DFT results

Task: estimate the r2SCAN+rVV10 and r2SCAN result for triclinic AlBi2Se2BrCl4 [P-1, #2].
Answer: mean longitudinal polar phonon 19 meV

Q: What does DFT-r2SCAN give for triclinic ordered Hf0.5Ti0.5O2 [P1, #1]?
A: The static dielectric constant is 35.5.
Experimentally, Hf0.5Ti0.5O2 (Pbcn) has a static permittivity of 33.3 (ceramic, quenched (high) form).

Task: estimate the r2SCAN+rVV10 result for tetragonal Ga2MgTe4 [I-4, #82] (calculated at 600 K).
Answer: lattice thermal conductivity (a) 1.8 W/(m K), lattice thermal conductivity (b) 1.8 W/(m K) and lattice thermal conductivity (c) 2.4 W/(m K)

Task: estimate the r2SCAN+rVV10 result for CuHg2AlTe4 [Pmn21] (at 300 K).
Answer: lattice thermal conductivity 1.1 W/(m K), isotopically pure lattice thermal conductivity 1.1 W/(m K), lattice thermal conductivity in 100 nm grains 0.67 W/(m K), lattice thermal diffusivity 0.81 mm²/s, isochoric heat capacity 1.30 MJ/(m³ K) and heat capacity weighted anharmonic linewidth percent of frequency 4.1